Simulation summary

bare W(110), surface W atom (bonded to 10 W, and to Mo and Cl of the adsorbate; level with the adsorbate-free surface's top heavy atom; one of 2 alike) beside the adsorbed product of the step MoCl3* → MoCl2* + Cl* (earlier: MoCl5 dissociates at its bond to Cl, then the fragment gives Cl to the face), coverage 0.88 per nm² by r2SCAN on r2SCAN+rVV10 geometries (remark: one Cl had left the Mo atom beforehand, which the equation doesn't show; the product may have lower forms) -> atoms-in-molecules (AIM) charge on W in the ground state 0.19 e, Q_Bader of W (final state, incl. core-hole charge) -0.41 e, range of initial-state W 4f7/2 core-level shifts among like atoms (max − min) 0.15 eV
amorphous SiO2 with 4.1 OH per nm², W atom (in F4W; bonded to 4 F, and to 2 O of the surface) of the adsorbed product of the step O-H* + O-WF5* → (O)2WF4* + HF (earlier: WF6 binds at O-H and loses F as HF), coverage 0.69 per nm² by r2SCAN on r2SCAN+rVV10 geometries (remark: one small patch, and a learned potential made the glass; the surface is metastable, as it has a lower form; the product may have lower forms) -> atoms-in-molecules (AIM) charge on W in the ground state 3.32 e